Simulation summary

| compound | space group | case | theory | lattice strain perpendicular to the (0001) planes [%] |
|---|---|---|---|---|
| C₅GeSi₄Sn₂ | P3m1 | (0001) in-plane biaxial strain of -3% | rev-vdW-DF2 | 0.417 |
| AlGa₂PSb₂ | P3m1 | (0001) in-plane biaxial strain of +2.25% | r2SCAN meta-GGA | -1.027 |
| N₃Sc₂Y | P3̄m1 | (0001) in-plane biaxial strain of -0.8% | DFT (PBE) | 0.354 |
| AsO₆PbSb | P3̄1c | (0001) in-plane biaxial strain of -2.4% | DFT (PBEsol) | 2.570 |
| Al₂GaO₆Sc | R3 | (0001) in-plane biaxial strain of +3% | DFT (PBE) | -1.893 |
| ordered Sn₀.₅Ge₀.₅ | R3m | (0001) in-plane biaxial strain of +1% | DFT (PBEsol) | -0.631 |
| ordered Hf₀.₅Zr₀.₅S₂ | P3̄m1 | (0001) in-plane biaxial strain of +2.4% | PBE+D3(BJ) | -1.008 |
| CGeSi₂ | P3m1 | (0001) in-plane biaxial strain of +2% | DFT (PBEsol) | -0.717 |
| N₂SiZn | R3m | (0001) in-plane biaxial strain of -1.6% | DFT (PBE) | 0.782 |
| Mg2SnSiO6 | R3 | +3% biaxial strain in the (0001) plane | DFT (PBE) | -1.491 |
| MoSSe | P6̄m2 | (0001) in-plane biaxial strain of +3.6% | PBE+D3(BJ) | -1.275 |
| ordered Hf₀.₅Zr₀.₅N | P6̄m2 | (0001) in-plane biaxial strain of -3.6% | DFT (PBEsol) | 2.102 |
| PrTiO3 | R-3c | +1% biaxial strain in the (0001) plane | DFT (PBE) | -0.899 |
| ordered In₀.₅Ga₀.₅S₀.₂₅Se₀.₇₅ | P3m1 | (0001) in-plane biaxial strain of +1.5% | PBE+D3(BJ) | -0.856 |
| YSc | P-6m2 | -2.4% biaxial strain in the (0001) plane | DFT (PBEsol) | 1.426 |
| TaNb2N3 | R32 | -1% biaxial strain in the (0001) plane | DFT (PBEsol) | 0.378 |